Crystal  Case  Theory  Remark  Result
interfacial Ru in the Rh(111)/bcc-Ta(110) coincidence-lattice supercell  one solute per 0.75 nm² of interface, lattice-matched at 6:5 surface cells with a 19.5° twist, mismatch strain of -0.4% and -2.4% taken up by Ta  r²SCAN  this method missed its lab check; an idealized interface, with no sites tried inside the Ta; the host has moments that may be an artifact; the conductor would break within itself first  solute-induced change in the work of separation per solute atom in the Rice-Wang model, solute on the Ta side after fracture (negative = embrittling) -0.33 eV; change in work of separation per unit area (solute on the Ta fracture surface) -0.07 J/m^2
clean RuAl(110) surface  ordered monolayer of the thiol C18H38S (R-SH → RS* + ½ H2, R = octadecyl), 3.99 molecules per square nanometre, with 1 in the computational cell  rev-vdW-DF2  not checked against measurements; r2SCAN+rVV10's magnetism here may be an artefact  SAM formation energy per molecule vs the unfunctionalized surface and gas-phase precursor (negative if exothermic) -3.65 eV; reaction energy per unit area relative to the uncoated surface and gas-phase molecules (negative = favorable) -14.6 eV/nm²; substrate work function before coating 4.97 eV